Calculations on germanium impurity at the CSL Σ3 (112)[1-10] symmetric tilt boundary in face-centred cubic iridium (area per solute atom of 0.72 nm²) with r2SCAN (remark: only its sign was checked against measurements) yield a change in ideal work of separation per segregant atom, Rice-Wang thermodynamic model, segregant remaining at its as-fractured site (negative if embrittling) of -1.67 eV and a solute-induced change in work of separation, without solute migration to a more stable surface site of -0.37 J/m².
With r2SCAN, we obtain for Pt at the Rh/α-Al2O3 coincidence phase boundary, (111) plane of Rh against the Al-terminated (0001) plane of α-Al2O3 (Γ = 1/0.75 atoms/nm², 3:1 interface supercell, twisted by 30°, Al2O3 lattice strained -2.2% and -2.2%) (remark: this method missed its lab check; an idealized interface, with no sites tried inside the Al2O3; the cell's two interfaces act on each other across the thin layer; the host has moments that may be an artifact) a Rice-Wang change in work of separation per solute atom, solute on the Rh fracture surface (negative if embrittling) of -0.38 eV and a Δ(2γ_int), solute on the Rh fracture surface of -0.08 J/m².
Calculations on In at the (20-21)[1-210] symmetric tilt grain boundary in hcp Ru (one solute atom per 0.72 nm²) with RPBE (remark: only its sign in r2SCAN was checked against measurements) yield a Rice-Wang change in work of separation per solute atom, solute at its most stable site on either fracture surface (negative if embrittling) of -1.49 eV.
With r2SCAN, we obtain for palladium impurity at the CSL Σ3 (112)[1-10] symmetric tilt boundary in face-centred cubic rhodium (area per solute atom of 0.71 nm²) (remark: only its sign was checked against measurements) a Rice-Wang change in work of separation per solute atom, solute at its most stable site on either fracture surface (negative if embrittling) of -0.50 eV and a change in the Griffith work of interfacial separation due to the solute (most stable site on either fracture surface) of -0.11 J/m².